Simulation summary

We ran r²SCAN on BaSbTe3 (space group P21/m) and found that its formation energy is -0.89 eV/atom.
We ran r2SCAN+rVV10 on CoGeMoSe6 (space group P63mc) and found that its net magnetic moment is 0.00 μB/atom.
When AlCaGe3 (space group P4/nmm) is calculated with r²SCAN, the net magnetic moment is 0.00 μB/atom.
When tP4-B2CO is calculated with r²SCAN, the density is 3.21 g/cm³, the energy above competing phases is 182 meV/atom and the cohesive energy is 6.65 eV/atom.
When Ge2WSe7 (space group I4/mcm) is calculated with r2SCAN+rVV10, the net magnetic moment is 0.00 μB/atom.
We ran r2SCAN+rVV10 on Mn2HfSe4 (space group P2/m) and found that its net magnetic moment is 0.00 μB/atom.
We ran HSE06 on VMn2I6 (space group Pnnm) and found that its net magnetic moment is 0.00 μB/atom.
When CaIn2Te4 (space group P4/nbm) is calculated with r²SCAN, the formation energy is -0.83 eV/atom.
We ran r2SCAN+U on Fe3SrCsO6 (space group Pca21) and found that its bulk modulus is 59 GPa.
We ran r2SCAN+rVV10 on ScMgSbO5 (space group P21/c) and found that its volume is 11.6 Å³/atom.
When InAg2Ge (space group Pmma) is calculated with r²SCAN, the formation energy is 0.00 eV/atom.
When Ca2La3Ge5 (space group C2221) is calculated with r²SCAN, the density is 5.34 g/cm³, the energy above competing phases is 19 meV/atom, the cohesive energy is 4.41 eV/atom and the states at Fermi level is 0.32 per eV per atom.